Computed values

rev-vdW-DF2 run on CNH adsorbed on Ru(10-15) finished: d_min(C–Ru), adsorbate C to surface Ru = 2.04 Å, d_min(N–Ru), adsorbate N to surface Ru = 2.16 Å, d_C–N of the adsorbed species = 1.39 Å, d_N–H of the adsorbed species = 1.03 Å